RbAlTe2 (I4/mcm) / PET-MAD-S 1.6 (machine-learned potential) / lowest optical phonon at the zone centre (negative if imaginary): 51.42 cm⁻¹ / mean lattice thermal conductivity at 300 K: 1.502 W/(m K) / lattice thermal conductivity across the c axis at 300 K: 0.780 W/(m K) / lattice thermal conductivity along the c axis at 300 K: 2.944 W/(m K) / mean lattice thermal conductivity at 300 K with a single isotope of each element: 1.514 W/(m K)
Na2MgSnSe4 (I-4), at 1 GPa / BEEF-vdW / lowest optical phonon at the zone centre (negative if imaginary): 26.96 cm⁻¹
HfTa3P2 (I4mm) / GGA-PBEsol / lowest optical phonon at the zone centre (negative if imaginary): 85.77 cm⁻¹
ZnSiO3 (R3c) / GGA-PBEsol / lowest optical phonon at the zone centre (negative if imaginary): 104.2 cm⁻¹ / mean electronic relative permittivity: 4.064 / lattice thermal conductivity across the c axis at 300 K: 10.31 W/(m K) / long-wavelength refractive index (mean over directions): 2.016 / birefringence (extraordinary less ordinary index): -0.028 [observed: ZnSiO3 (amorphous): refractive index 1.65 (at 589 nm)]
NbNi2 (Cmcm) / GGA-PBEsol / lowest optical phonon at the zone centre (negative if imaginary): 66.87 cm⁻¹
half-Heusler TiCoAs (F-43m), at 8 GPa / GGA-PBEsol / lowest optical phonon at the zone centre (negative if imaginary): 277.5 cm⁻¹
Pd2Tl3 (P-3m1) / GGA-PBEsol / lowest optical phonon at the zone centre (negative if imaginary): 62.17 cm⁻¹
In5As3Sb2 (R3m) / PET-MAD-S 1.6+D3(BJ) (machine-learned potential) / lowest optical phonon at the zone centre (negative if imaginary): 27.09 cm⁻¹